MnFeGe (P63/mmc): calculated and measured properties

Lattice constant a: lab: 4.104 Å (Ni2In type); 4.1 Å (NiAs type) | calculated: PBEsol 4.054 Å
Lattice constant c: lab: 5.224 Å (Ni2In type) | calculated: PBEsol 4.955 Å